DFT results

one-shot HSE06 on r²SCAN+rVV10 orbitals and geometries run on a free-standing (001) film of 6 cation layers cut from antipolar orthorhombic (Pbca) HfO2, indexed on a 10.0 × 5.2 × 5.0 Å cell, in-plane lattice relaxed, with areas as cut, bare (remark: this method missed its lab check; the k-mesh can miss a band edge) finished: ionization energy from the bulk VBM averaged over both surfaces = 8.62 eV
r²SCAN+rVV10 run on substrate-free ZrO2 film 5 cation layers thick, cut parallel to the (111) plane of the monoclinic P21/c crystal, 4 O per face in a 49 Å² surface unit cell, each replaced with 2 F (remark: not checked against measurements; the k-mesh can miss a band edge) finished: IP (average of both sides) = 9.83 eV, electron affinity averaged over both surfaces = 5.54 eV, calculated E_g (counting any surface states) = 4.29 eV
r²SCAN+rVV10 run on a free-standing (-101) film of 8 cation layers cut from monoclinic (P21/c) Hf0.5Zr0.5O2, Hf and Zr in alternate planes, with 1 × (O replaced by 2 F) on each face per 35 Å² cell (remark: not checked against measurements; the k-mesh can miss a band edge) finished: IP (average of both sides) = 8.68 eV, electron affinity averaged over both surfaces = 4.25 eV, calculated E_g (counting any surface states) = 4.43 eV